r²SCAN predicts that TaVMo6 in P4/mmm has an electrons per atom (filled shells, Ta 5d) of 3.9, a band centre from the Fermi level (filled shells, Ta 5d) of -2.51 eV, an electrons per atom (filled shells, V 3d) of 3.8, a band centre from the Fermi level (filled shells, V 3d) of -1.75 eV, an electrons per atom (filled shells, Mo 4d) of 5.2 and a band centre from the Fermi level (filled shells, Mo 4d) of -2.57 eV.
r²SCAN predicts that P1 Se3 Y4 in Cmmm, no. 65 has a states at the Fermi level per eV per atom of its element (Y 4d) of 0.64, a states at the Fermi level per eV per atom of its element (P 3p) of 0.050 and a states at the Fermi level per eV per atom of its element (Se 4p) of 0.069.
r2SCAN+U shifted to the HSE06 gap gives Na6MnF8 in Fm-3m a refractive index at long wavelengths of 1.35, an electronic permittivity of 1.83, a refractive index at 589 nm of 1.36, a Abbe number of 85, an onset of direct absorption at 1 per μm of 7.02 eV and a calculated onset above band gap of 2.17 eV.
r²SCAN gives Cs1 O6 Pa1 U1 in Imma, no. 74 a mean Bader charge (Cs) of 0.93 e, a mean Bader charge (Pa) of 3.01 e, a mean Bader charge (U) of 3.03 e and a mean Bader charge (O) of -1.16 e.
r²SCAN gives Ti7TaN8 in Fm-3m an energy of formation of -1.84 eV/atom.
r²SCAN predicts that Co1 Ir1 Ni2 in Pmm2, no. 25 has a states at the Fermi level per eV per atom of its element (Co 3d) of 1.08, a states at the Fermi level per eV per atom of its element (Ni 3d) of 1.00 and a states at the Fermi level per eV per atom of its element (Ir 5d) of 0.85.
r²SCAN predicts that Ba1 In2 Rh2 in Fddd, no. 70 has a plasma frequency of 1.03 eV, a rms Fermi velocity of 3.31 ×10⁵ m/s, a resistivity times mean free path of 174 ×10⁻¹⁶ Ω m², a lowest plasma frequency of 0.87 eV, a highest plasma frequency of 1.20 eV and a resistivity times mean free path along best axis of 123 ×10⁻¹⁶ Ω m².
r²SCAN gives Ba2SrBiO6 in P-31c a states at the Fermi level per eV per atom of its element (Ba 5d) of 0.044, a states at the Fermi level per eV per atom of its element (Sr 4d) of 0.10, a states at the Fermi level per eV per atom of its element (Bi 6s) of 0.002, a states at the Fermi level per eV per atom of its element (Bi 6p) of 0.004 and a states at the Fermi level per eV per atom of its element (O 2p) of 1.04.